Simulation summary

Ti$_2$MoWGe$_4$Si$_4$ in #21 by PET-MAD-S 1.6 (machine-learned potential) -> arithmetic mean of the Voigt and Reuss shear moduli 116.2 GPa, Hill Young's modulus E$_H$ 279.2 GPa, highest phonon frequency at q = 0 for the cell used in the calculation 380.5 cm⁻¹, TiWGe$_2$Si$_2$–TiMoGe$_2$Si$_2$ mixing energy (F222 endmembers as reference) -0.632 meV/atom, Poisson's ratio from the Hill-averaged bulk and shear moduli 0.201, polycrystalline longitudinal sound velocity 6.433 km s⁻¹
GeS$_2$ (germanium(IV) sulfide) in #141 by HSE06 -> computed E$_{gap}$ 1.61 eV [measured: GeS2 (amorphous): optical gap 3.15 eV]
Hg$_6$S$_2$SeTe$_3$ in #156 by PET-OMat-S (machine-learned potential) -> E$_{form}$ -0.12 eV/atom
CaVO$_2$H in #123 by HSE06 (remark: not the ground state; doubtful; without LO-TO splitting) -> top zone-centre optical mode 1690 cm⁻¹
MgIrCuAl in F-43m by MACE-MPA-0 (machine-learned potential) -> min. optical phonon freq. at Γ (imag. as negative) 109.3 cm⁻¹
Cu$_3$Ir in #139 by HSEsol (remark: without LO-TO splitting) -> top zone-centre optical mode 242 cm⁻¹
Y$_4$Ga$_2$N in #139 by vdW-DF2 -> electronic density of states near the Fermi level (within about 0.2 eV) 0.553 states/eV per atom
Ba$_2$H$_3$Br in #164 by PBE0 -> computed E$_{gap}$ 3.79 eV
Ga$_3$BN$_3$P in #156 by PBEsol (remark: without LO-TO splitting) -> top zone-centre optical mode 906 cm⁻¹
Ta$_2$CrFe in #225, +1% biaxial strain in the (001) plane by HSE06 -> min. optical phonon freq. at Γ (imag. as negative) 165.6 cm⁻¹
SnPbGe$_4$ in #44, +2.25% shear strain between [010] and [100] by PBEsol -> min. optical phonon freq. at Γ (imag. as negative) 29.54 cm⁻¹
SrAg2SiS4 in I222 by r2SCAN -> min. optical phonon freq. at Γ (imag. as negative) 45.98 cm⁻¹
HfS2 in C2/m by LDA -> cell volume per atom 20.9 Å3/atom
In5PAs4 in I-4m2 by PBEsol -> arithmetic mean of the Voigt and Reuss shear moduli 27.37 GPa, Hill Young's modulus E$_H$ 70.88 GPa, stiffness matrix element C11 100.1 GPa, stiffness matrix element C12 27.35 GPa, stiffness matrix element C13 45.69 GPa, stiffness matrix element C33 80.98 GPa
MnCu in #123, on the lattice of MnPd by MS-PBEl -> electronic density of states near the Fermi level (within about 0.4 eV) 0.513 states/eV per atom, maximum site-projected spin moment 4.055 μB
AgIn3As2S2 in P-4m2, at 3 GPa by PBEsol -> min. optical phonon freq. at Γ (imag. as negative) 26.18 cm⁻¹
NbIrAgAl in F-43m by LDA (remark: without LO-TO splitting) -> top zone-centre optical mode 256 cm⁻¹
TlCdRhBr6 in P312 by LDA (remark: doubtful: it includes the strain energy of another functional's geometry) -> E$_{form}$ -0.86 eV/atom
MnCuGa in #194 by mBEEF (remark: doubtful: it includes the strain energy of another functional's geometry) -> E$_{form}$ -0.21 eV/atom
TaVPt$_2$ in #123 by HISS -> cell volume per atom 14.9 Å3/atom
Pb$_5$Se$_4$Te in #166, -1% biaxial strain in the (0001) plane by GFN1-xTB (tight binding) -> min. optical phonon freq. at Γ (imag. as negative) -60.75 cm⁻¹
In$_2$GaAl$_2$Sb$_5$ in #160, at 0.5 GPa by HSE12 -> computed smallest valence-to-conduction band gap at the same k-point 0.860 eV
CuAuGa$_2$S$_4$ in #82 by r2SCAN+rVV10 -> direction-averaged hole mass m$_h$ (harmonic mean) 0.424 m₀
MgIn2Te4 in P-42m by BLYP -> conduction-band effective mass 0.11 m₀
Li$_2$Ba$_2$ZrSe$_4$S in #8 by LDA (remark: doubtful: it includes the strain energy of another functional's geometry) -> Li$_2$Ba$_2$ZrS$_5$–Li$_2$Ba$_2$ZrSe$_5$ mixing energy (C2/m endmembers as reference) 7.704 meV/atom
KNa2Au3BiSb in R3m by r2SCAN -> min. optical phonon freq. at Γ (imag. as negative) 33.09 cm⁻¹
VCo in Pm-3m by HSE06 -> cell volume per atom 12.3 Å3/atom
PdAuCoSn2 in P3m1 by BLYP -> cell volume per atom 20.1 Å3/atom
RaSr$_2$Se$_3$ in #164 by PBEsol -> static dielectric constant ε$_0$ 12.4
Mg2NiO3 in Immm, -0.5% uniaxial strain along [100] by HSE06 -> unit cell dimension a 2.952 angstrom, b 4.195 angstrom, unit-cell parameter c 8.875 angstrom, theoretical density 4.692 g/cc, mean nearest-neighbour distance 2.087 angstrom, minimum first-shell distance around Mg 2.081 angstrom
SnGe$_3$ in #8 by GFN1-xTB (tight binding) -> cell volume per atom 26.2 Å3/atom
AgMgSbO$_4$ in #82 by PBEsol (remark: doubtful) -> direction-averaged hole mass m$_h$ (harmonic mean) 4.402 m₀